Within r2SCAN+rVV10//rev-vdW-DF2, CH4(ads) → CH3(ads) + H(ads) on Al-terminated Al3Ti(110) at a CH3 precoverage of 8.6 nm⁻² (1.4 nm² cell) (remark: the same calculation in rev-vdW-DF2 missed its lab check on clean surfaces' barriers; the surface itself rearranges; the layer rearranges into a lower form than its reference; an adsorbed state may be short-lived; the layer has a lower arrangement that the search missed; counts from the reactant's rearranged layer; the top may be too high, as its layer is in a higher form than the reactant's; the layer is metastable) is found to have a forward barrier E_a,fwd, referenced to the adsorbed reactant of 2.77 eV. Within HSE06 hybrid DFT, monoclinic (P21/c) Hf0.5Zr0.5O2 with Y on 3.12% of the cation sites and P on 3.12% of the cation sites (stress-free, one quasi-random Hf15Zr15YPO64 cell) (remark: not checked against measurements) is found to have a shortest lattice parameter of the pseudocubic cell of 5.164 Å, an intermediate pseudo-cubic cell parameter of 5.167 Å and a longest pseudocubic lattice parameter of 5.337 Å.